First-principles data

Task: estimate the r2SCAN result for an In atom (neighbours O at 2.01, 2.08, 2.09 and 2.11 Å; nearest metal Zn at 3.02 Å; 3.68 Å from the defect) at interstitial H (charge 0; as H on metal; nearest metals Zn at 1.8 Å, Ga at 3.1 Å, Zn at 3.2 Å, In at 3.2 Å and In at 3.3 Å) in amorphous InGaZnO4 of low density (5.24 g/cm³) (remark: a learned potential made the glass; this method's Ga and In couplings were 30 to 70% too small in two measured radicals; the isotropic part lacks core polarization; this form is never the stable one in HSE06).
Answer: ¹¹⁵In Fermi contact hyperfine coupling -9.7 MHz, principal value of A(¹¹⁵In) with the smallest magnitude -8.7 MHz, second-strongest principal hyperfine coupling to the indium-115 nucleus -9.8 MHz and principal ¹¹⁵In hyperfine coupling constant of greatest magnitude -10.5 MHz